r2SCAN+rVV10 predicts that the reaction C=C + H2O → C(OH)-CH of one molecule with one C=C bond in hydrogenated amorphous carbon (a-C:H) with 36% H (modelled as C96H54) (at one 1.34 Å bond picked as typical, with the attacked C bonded to 1 H and 2 C, and the double bond's other C to 1 H and 2 C at angles of 119° and 121° to the bond, in the product) (remark: the glass is a bond-switching model) has a Bader charge of the attacked C of 0.53 e, a Bader charge of the double bond's other C of 0.04 e, a Bader charge of the molecule's O of -1.17 e and a Bader charge of the transferred H of 0.01 e.